Computed values

crystal  space group  case  functional  remark  result
Ag2PdF3Br  Amm2, No. 38  -  PBEsol+DMFT  -  largest persistent d-electron local moment in the paramagnet 0.051 μ_B; max. instantaneous d moment 0.810 μ_B
Sr2CrO3H  Immm, No. 71  -  PBEsol+DMFT  not the ground state  largest persistent d-electron local moment in the paramagnet 2.991 μ_B; max. instantaneous d moment 3.160 μ_B
WMo2Se2Te4  P-6m2, No. 187  -  PBEsol+DMFT  -  largest persistent d-electron local moment in the paramagnet 0.050 μ_B; max. instantaneous d moment 1.774 μ_B
CoAl2SO8  Cmmm, No. 65  -0.8% biaxial strain in the (001) plane  PBEsol+DMFT  -  largest persistent d-electron local moment in the paramagnet 0.947 μ_B; max. instantaneous d moment 1.504 μ_B
RhAl3  P63/mmc, No. 194  -  PBEsol+DMFT  -  largest persistent d-electron local moment in the paramagnet 0.003 μ_B; max. instantaneous d moment 1.107 μ_B; quasiparticle mass enhancement 1.016
MnFeSi2  P21  -  PBEsol+DMFT  -  largest persistent d-electron local moment in the paramagnet 0.669 μ_B; max. instantaneous d moment 1.960 μ_B; quasiparticle mass enhancement 1.649
GeTi2C2Sn  I-4m2, No. 119  -  PBEsol+DMFT  -  largest persistent d-electron local moment in the paramagnet 0.245 μ_B; max. instantaneous d moment 1.541 μ_B; quasiparticle mass enhancement 1.228
Ti4CoAg8Al3  P4/mmm, No. 123  at 8 GPa  PBEsol+DMFT  -  largest persistent d-electron local moment in the paramagnet 1.812 μ_B; max. instantaneous d moment 1.939 μ_B
TiFe4Ir  F-43m, No. 216  +2.4% uniaxial strain along [001]  PBEsol+DMFT  -  largest persistent d-electron local moment in the paramagnet 1.145 μ_B; max. instantaneous d moment 2.067 μ_B; quasiparticle mass enhancement 2.595
BaMn2F6  P-31m, No. 162  -  PBEsol+DMFT  -  largest persistent d-electron local moment in the paramagnet 4.921 μ_B; max. instantaneous d moment 4.929 μ_B
ZrV2C2  Immm, No. 71  -  PBEsol+DMFT  -  largest persistent d-electron local moment in the paramagnet 0.093 μ_B; max. instantaneous d moment 1.748 μ_B; quasiparticle mass enhancement 1.158
Zr3VC2P2  P-3m1, No. 164  -  PBEsol+DMFT  -  largest persistent d-electron local moment in the paramagnet 0.201 μ_B; max. instantaneous d moment 1.828 μ_B; quasiparticle mass enhancement 1.104